DFT results

| Crystal | Symmetry | System | Functional | Result |
|---|---|---|---|---|
| PbZnCdGeO₆ | R3 | - | MACE-MPA-0 (machine-learned potential) | energy of formation -1.36 eV per atom |
| WTi3Se5TeS2 | P3m1 | +4.5% shear strain between [1-100] and [0001] | rVV10 | density of states within about 0.4 eV of the Fermi level 0.401 states/eV per atom |
| In₂BAs₃ | P3m1 | +1% [0001] uniaxial strain, lateral dimensions fixed | PBEsol | calculated band gap 0.00 eV |
| C₃Si | P3m1 | - | GFN1-xTB (tight binding) | volume 8.3 Å³ per atom |